Calculated properties

compound	symmetry	system	functional	remark	substitution energy E_sub [eV]
tetragonal Be2GeP4Si	No. 82	Sn_P defect, site fraction 1/16	PBEsol	-	2.14
rhombohedral AgNiTe2	No. 166	Mg_Ag defect, site fraction 1/7	LDA	doubtful: it includes the strain energy of another functional's geometry	-1.04
monoclinic BeCd4Te5	No. 8	S_Te defect (next to 1 Be), site fraction 1/15	LDA	doubtful: it includes the strain energy of another functional's geometry	-0.70
rhombohedral GaRhSr2	No. 160	Sn_Ga defect, site fraction 1/7	r2SCAN	-	0.21
tetragonal Al4Ni3Pt	No. 139	Cd_Al defect, site fraction 1/16	PET-OMAD-S (machine-learned potential)	-	1.44
triclinic Ag5Sn2	No. 2	Au_Ag defect (next to 8 Ag and 4 Sn), site fraction 1/20	GAM	doubtful: it includes the strain energy of another functional's geometry	-0.14
monoclinic Al2As3In	No. 9	Ti_Al defect (site 1 of 2), site fraction 1/12	PET-OMat-S (machine-learned potential)	-	0.64
trigonal CaMgO8S2	No. 164	Au_Mg defect, site fraction 1/6	PBEsol	-	8.57